Computed values

formula, symmetry, system, method, result
Hf8C3As2N3, "P-3m1, trigonal", -, PBEsol, density of electronic states g(E) within roughly 0.4 eV on either side of the Fermi level 0.268 states/eV per atom
(110) Sr2MgSb2 surface, "Cmc21, orthorhombic", 9.2 Å thick film, LDA, ionization potential (IP) 3.35 eV
CrAu5, Cmmm, "Mo substituting for Cr, 1 in 4", r2SCAN, cell parameter a 4.184 angstrom; b-axis lattice constant 12.23 angstrom; lattice constant c 4.058 angstrom; ⟨d⟩ from the doped site to its 12 NNs 2.894 angstrom; ΔV_atom/V_atom 0.648 %
NbPd6Cu, "P4/mmm, tetragonal", -, HSE06, density of electronic states g(E) within roughly 0.4 eV on either side of the Fermi level 0.497 states/eV per atom